First-principles data

| compound | space group | system | theory | smallest-magnitude principal value of the ¹⁴N hyperfine tensor [MHz] | ¹⁴N principal hyperfine coupling constant (middle by magnitude) [MHz] | largest-magnitude principal value of the ¹⁴N hyperfine tensor [MHz] | core-polarization contribution to the ¹⁴N isotropic hyperfine coupling constant [MHz] |
|---|---|---|---|---|---|---|---|
| beta-Si3N4 | P63/m, hexagonal | point defect Cr_Si, charge 0, spin 1, about Cs symmetry, nucleus: N with 2 Si at 1.73 Å and 1 Cr at 1.79 Å, 1.79 Å from the atom with the most spin | HSE06 hybrid DFT | -4.47 | -6.22 | -6.45 | 1.23 |